Ir (No. 225), Si solute atom at the (111) surface, referenced to silicon replacing a surface-layer iridium atom in the middle of the terrace, one solute per 8.1 Å of step, on unreconstructed vicinal (332) with terraces of width 12.5 Å and close-packed B steps exposing triangular microfacets; RPBE on rescaled PBEsol geometries (remark: not checked against measurements; the guest largely left this site as it relaxed); site energy for substitution of a top-layer Ir atom at the foot of the step: 0.03 eV
Al3Sc (Pm-3m), Si on Sc's site at the antiphase boundary on (111), with a shift of 1/2[1-10], relative to its site in the bulk; r2SCAN (VASP) (remark: not checked against measurements; the reference site may not be converged); segregation energy at a site with 11 aluminum and 1 scandium neighbours, 1.2 Å from the fault centre: -1.030 eV; relative energy of the site adjacent to 12 aluminum atoms at a distance of 3.5 Å from the middle of the fault: -0.273 eV; relative energy of the site adjacent to 12 aluminum atoms at a distance of 5.9 Å from the middle of the fault: -0.078 eV; relative energy of the site adjacent to 12 aluminum atoms at a distance of 8.3 Å from the middle of the fault: -0.093 eV